{"formula": "tetragonal BaMo2O8Sr", "sg": "#119", "xc": "DFT (r2SCAN)", "B/G": 3.53, "longitudinal speed of sound [km s⁻¹]": 4.45, "S-wave velocity VS [km s⁻¹]": 2.02, "average speed of sound [km s⁻¹]": 2.27, "Debye temperature [K]": 258, "lower limit of lattice thermal conductivity [W/m-K]": 0.69}
{"formula": "rhombohedral CaPt2Zn", "sg": "#166", "xc": "DFT (r2SCAN)", "real dielectric function ε1(633 nm)": -0.54, "absorptive part ε2 of the complex permittivity for 633 nm light": 17}